| crystal | space group | case | method | result |
|---|---|---|---|---|
| monoclinic SnGe₆Si₉ | Pm | phosphorus substituting for silicon (site 1 of 9), 1 in 18 | DFT-HSE06 | computed HOMO-LUMO gap 0.000 eV |
| Nb2O5 | P-1 | Ni substituting for Nb, 1 in 8 | HISS | computed HOMO-LUMO gap 1.494 eV; net magnetic moment of the simulation cell (spin only) 3 μB; highest spin moment of any atom 1.419 μB |
| orthorhombic CsKMgPb | Ama2 | barium substituting for potassium, 1 in 8 | DFT-HSE06 | computed HOMO-LUMO gap 0.000 eV |
| 2H-YCuO₂ | - | gold substituting for yttrium, 1 in 8 | DFT-HSE06 | computed HOMO-LUMO gap 1.862 eV |
| rhombohedral Ga₄BAs₅ | R3m | - | SG4 | computed HOMO-LUMO gap 0.015 eV |
| kesterite Ag₂ZnGeSe₄ | - | - | DFT-PBEsol | computed HOMO-LUMO gap 0.102 eV |
| NaGaGeS4 | I-4 | Al substituting for Ge, 1 in 4 | CAM-B3LYP | computed HOMO-LUMO gap 0.000 eV; net magnetic moment of the simulation cell (spin only) 1 μB; highest spin moment of any atom 0.162 μB |
| LuVO4 | C2/c | Se substituting for V, 1 in 4 | PBEsol+U | computed HOMO-LUMO gap 0.340 eV |
| cubic InN | F4̄3m | - | PBEsol+SOC | computed HOMO-LUMO gap 0.000 eV |
| monoclinic InBiO₄ | P2/c | zinc substituting for indium, 1 in 4 | DFT (LDA) | computed HOMO-LUMO gap 0.000 eV |
| tetragonal Cs₂SbOF₅ | I4mm | rubidium substituting for cesium, 1 in 8 | rev-vdW-DF2 | computed HOMO-LUMO gap 2.441 eV |
| lithium niobate-type MgTiO₃ | - | bismuth substituting for titanium, 1 in 8 | B3PW91 | computed HOMO-LUMO gap 1.351 eV; net magnetic moment of the simulation cell (spin only) 1 μB; highest spin moment of any atom 0.187 μB |
| wolframite-type ScNbO4 | P2/c | Re substituting for Nb, 1 in 4 | HISS | computed HOMO-LUMO gap 2.629 eV; net magnetic moment of the simulation cell (spin only) 2 μB; highest spin moment of any atom 1.099 μB |
| hexagonal InAl₂P₂As | P6₃mc | germanium substituting for arsenic, 1 in 8 | DD-RSH-CAM | computed HOMO-LUMO gap 0.000 eV |
| trigonal BaAl₂Ti₂O₈ | P3̄ | neutral titanium-site vacancy, 26-atom cell | DFT-HSE06 | computed HOMO-LUMO gap 2.435 eV; net magnetic moment of the simulation cell (spin only) 4 μB; highest spin moment of any atom 0.809 μB |
| monoclinic In₄Ga₂P₃As₃ | Pm | - | DFT-PBEsol | computed HOMO-LUMO gap 0.056 eV |